r²SCAN predicts that Mn₆FeCo₃Ge₆ in P312 (remark: doubtful: it includes the strain energy of another functional's geometry) has an energy of mixing ΔE_mix (reference states: Mn₃Fe₂Ge₃ and Mn₃Co₂Ge₃, both in space group P63/mcm) of 4.824 meV per atom.